- YNi2Ga (R-3m): HSE06 hybrid DFT ΔHf -0.58 eV/atom
- AlB2-type TiB2: HSE06 hybrid DFT (remark: doubtful: it includes the strain energy of another functional's geometry) ΔHf -1.16 eV/atom; vs experimental value: formation enthalpy -70 kcal/mol (298 K)
- NbV5 (P-3m1): PET-MAD-S 1.6 (machine-learned potential) ΔHf 0.03 eV/atom
- Hf1 V1 W2 (F-43m): PET-OMAD-S (machine-learned potential) ΔHf 0.06 eV/atom
- C1 Ge3 Sn1 Ti3 (P3m1): AM05 (remark: doubtful: it includes the strain energy of another functional's geometry) ΔHf 0.36 eV/atom
- Ge2 O7 Y2 (P2_1/m): r2SCAN meta-GGA ΔHf -2.82 eV/atom
- As2 Ba1 Bi1 (C2/m): revTPSS (remark: doubtful: it includes the strain energy of another functional's geometry) ΔHf -0.58 eV/atom
- In1 La1 Sn1 Y1 (F-43m): r2SCAN meta-GGA ΔHf -0.65 eV/atom